Task: estimate the PBEsol result for FeNi2W (space group P4/mmm) (remark: doubtful: the cell and its end members may not have kept one structure).
Answer: excess enthalpy over a mechanical mixture of Pm-3m Fe3W and Pm-3m Ni3W -123.4 meV/atom

Task: estimate the HSE06 result for FeNi5W2 (space group I4/mmm) (remark: doubtful: it includes the strain energy of another functional's geometry).
Answer: excess enthalpy over a mechanical mixture of Pm-3m Fe3W and Pm-3m Ni3W 66.20 meV/atom